| compound | space group | case | functional | result |
|---|---|---|---|---|
| EuAuAs (112̄0) | P6₃/mmc, hexagonal | 4.4 Å film | HISS | largest spin moment on one atom 6.952 μB |
| La₄N₂SSe₂ (010) | C2/m, monoclinic | 4.0 Å film | HSE06 hybrid DFT | electron affinity 1.89 eV |
| YRhSb (110) | F4̄3m, cubic | 9.1 Å film | DFT (PBEsol) | computed band gap 0.00 eV |
| HfZr₂Ti₃Sn₃ | Amm2, orthorhombic | - | r²SCAN+SOC | energy of formation -0.47 eV per atom |
| ScBi3S6 | R-3 | - | HSE06 hybrid DFT | energy of formation -0.77 eV per atom |
| CoPtCu₄ (101̄0) | P3̄m1, trigonal | 4.5 Å film | HSE06 hybrid DFT | computed band gap 0.00 eV |
| InGa₆As₆Sb | Cm, monoclinic | - | r²SCAN+rVV10 | computed gap between filled and empty levels 0.000 eV |
| MnCr₂TaO₈ | - | (010) slab, about 10 Å thick (on the ordered crystal's own axes), with Se for the outermost O | r2SCAN meta-GGA | work function 5.82 eV |
| delta-Pd₂Al₃ | - | Co atom occupying a Pd lattice site (Co_Pd), 1 in 18 | r2SCAN meta-GGA | substitution energy 1.00 eV |
| FeCo₂NiB₄ | Pm, monoclinic | Ga atom occupying a B lattice site (Ga_B) (site 3 of 4), 1 in 16 | DFT (PBEsol) | density of states within about 0.4 eV of the Fermi level 0.409 states/eV per atom |
| Ca₂LaYGa₄Si₃Ge | Cm, monoclinic | - | r2SCAN meta-GGA | density 4.717 g/cm³; mean distance to the nearest neighbour 2.626 Å; lattice constant a 19.34 Å; lattice constant b 4.102 Å; lattice constant c 7.090 Å; β of the conventional cell 111.4 ° |
| KRh₂P₂ (100) | I4/mmm, tetragonal | 5.8 Å film | WC | density of states within about 0.2 eV of the Fermi level 0.737 states/eV per atom |